Simulation summary

CoAl2 (P2/m), (001) surface, 6.3 Å film by DFT (PBE) -> E_vac − E_F 4.41 eV